Simulation summary

When orthorhombic titanium telluride Ti$_3$Te (Cmcm) is calculated with r²SCAN, the formation energy is -0.36 eV/atom.

We ran rev-vdW-DF2 on Al3PAs2 (Imm2) (remark: doubtful: it includes the strain energy of another functional's geometry) and found that its formation energy is -0.55 eV/atom.

We ran r²SCAN on NaHgInBr6 (P312) and found that its formation energy is -1.14 eV/atom.

We ran r²SCAN on tetragonal CSi$_3$Ta$_8$ (P422) and found that its formation energy is -0.43 eV/atom.

We ran MACE-MPA-0 (machine-learned potential) on MgCd2ZnSO3 (Pm) and found that its formation energy is -1.46 eV/atom.

We ran LDA on tetragonal C$_3$MoSi$_2$ (I-4m2) and found that its formation energy is 0.22 eV/atom.

When tetragonal LaAuZnGa$_2$ intermetallic (I-4m2) is calculated with r2SCAN+D3(BJ)-ATM, the formation energy is -0.67 eV/atom.

We ran PBEsol on tetragonal MgNa$_2$S$_4$Si (I-42m) and found that its formation energy is -1.12 eV/atom.